Simulation summary

DFT (PBEsol) run on B atom replacing Si at the coincident-lattice interface between tetragonal MoSi2(110) and the (001) face of TiN, one solute atom per 1.06 nm², matched at 6:12 surface cells, rotated by 1.7°, TiN strained by 2.7% and -3.8% (remark: the same calculation in r2SCAN missed its lab check; an idealized interface, with no sites tried inside the TiN) finished: ΔW_sep per solute atom (Rice-Wang), solute on the TiN fracture surface, negative for embrittlement = 2.59 eV
PBEsol on r²SCAN geometries run on Ru2Al3 in No. 139, point defect Ag_Ru (remark: not checked against measurements) finished: defect formation energy of dissolved Ag, chemical potentials fixed by bulk Ag and bulk Ru = 1.27 eV
G0W0@ωB97X-D3(BJ)//ωB97X-D3(BJ) run on gaseous Cr(CO)6, name: hexacarbonylchromium (remark: not checked against measurements) finished: E_B of occupied level 1 (numbered from the HOMO, degenerate levels grouped) = 8.3 eV, E_B of occupied level 2 (numbered from the HOMO, degenerate levels grouped) = 14.2 eV, E_B of occupied level 3 (numbered from the HOMO, degenerate levels grouped) = 14.8 eV, E_B of occupied level 4 (numbered from the HOMO, degenerate levels grouped) = 15.8 eV, E_B of occupied level 5 (numbered from the HOMO, degenerate levels grouped) = 16.3 eV, E_B of occupied level 6 (numbered from the HOMO, degenerate levels grouped) = 17.1 eV
DFT (PBEsol) run on perovskite SrHfO3 with 1 Bi for Sr and 1 Li for Sr in 8 formula units, lowest arrangement found, stress-free, space group Pm, pseudocubic axes a ≤ b ≤ c, single domain at 0 K and fixed strain (remark: the same calculation in r2SCAN+rVV10 missed its lab check; a very soft mode makes the permittivity uncertain along one axis; the cell is polar, so this may be a frozen ferroelectric's response) finished: average total (electronic + ionic) dielectric constant = 47.9, static dielectric constant along a = 40.3, static permittivity ε_b = 28.5, total (ionic + electronic) dielectric constant in the c direction = 75.1
DD-r²SCAN run on wurtzite ZnO in P63mc, As on O's site, net spin 0 μB at charge +3 and 1 μB at charge +2 (remark: it has rearranged away from the named sites; the same atoms are lower as another defect; a lower electronic state was found; one charge is never the lowest (negative U); one vibration describes it poorly; from an extrapolated curve; such barriers missed their lab check, and real ones can be far lower) finished: height of the crossing point above the initial-state minimum in the configuration coordinate diagram, electron capture at q = +3 = 0.03 eV, nonradiative electron capture barrier in the Marcus approximation, charge state +3 before capture = 0.01 eV, hole capture barrier from Marcus theory (initial charge state +2) = 0.01 eV
r²SCAN+rVV10 run on hydroxylated monoclinic HfO2(-111) with terminal and bridging OH densities of 2.3 and 2.3 nm⁻² respectively, band of the Zn-C stretch of CH2 bonded to C and Zn (one mode per cell) at the reacting site after the step O-H* + ZnEt2 → O-ZnEt* + C2H6, 1.3 nm² cell (remark: the product may have lower forms) finished: assigned motion's contribution to the vibrational band = 63 %
binary-encounter-Bethe (BEB) theory on Hartree-Fock orbitals with an ωB97M-V threshold run on gaseous Sn(NEtMe)3, name: tris(ethylmethylamido)tin (remark: this method missed its lab check) finished: peak value of the total electron ionisation cross-section Q_ion = 34.7 Å²
RPBE run on W diffusion along the coincidence interface of Ru(0001) with Ta-terminated WC-type TaN(0001), matched at 16:13 surface cells, rotated by 13.9°, TaN strained by 2.2% and 2.2% (remark: the same calculation in r2SCAN missed its lab check; an idealized interface; metastable, as the host can rebuild around the defect) finished: Q along [2-1-10] (formation + migration) = 3.97 eV, Q along [01-10] (formation + migration) = 3.97 eV, activation energy in the easiest direction minus the bulk value = -0.94 eV, Q_gb,min − Q_bulk + E_seg = -1.06 eV